Calculated properties

Crystal & Case & Method & Remark & Segregation energy from a substitutional site in bulk Ru (negative if bound) [eV] \\
\hline
interfacial Au at coincident Ru(0001)/low-quartz SiO$_2$(0001) (O-terminated) & substitutional at the Ru site under greatest compression, 0.82 nm² per solute, 13:4 supercell matching, rotation 13.9°, in-plane strain in SiO$_2$ of -0.9% and -0.9% & r2SCAN & not checked against measurements; an idealized interface, with no sites tried inside the SiO2 & -0.18 \\
Mo segregated to the coincidence interface between Ru(0001) and N-terminated wurtzite AlN(000-1) & substituting on the most open Ru site, one solute atom per 0.76 nm², matched at 4:3 surface cells, rotated by 30°, AlN strained by 0.5% and 0.5% & r2SCAN & not checked against measurements; an idealized interface, with no sites tried inside the AlN & -0.68 \\
Pd at the Ru(0001)/β-Si$_3$N$_4$(0001) coincidence interface & solute on an Ru site 1.2 Å from the interface, one per 1.58 nm², 25:3 cell match, 30° rotation, Si$_3$N$_4$ strain 2.6% and 2.6% & r2SCAN & not checked against measurements; an idealized interface, with no sites tried inside the Si3N4 & -0.78 \\
Ge at the (10-12)[1-210] symmetric tilt grain boundary in hcp Ru & substituting for Ru 1.3 Å from the boundary plane, one solute atom per 0.69 nm² & r2SCAN & this method missed its lab check & -0.21 \\
sulfur at the coincidence-lattice interface between Ru(0001) and the Ta-terminated (0001) face of WC-type TaN & solute on an Ru site 0.8 Å from the interface, one per 1.01 nm², 16:13 cell match, 13.9° rotation, TaN strain 2.2% and 2.2% & r2SCAN & not checked against measurements; an idealized interface, with no sites tried inside the TaN & -1.09 \\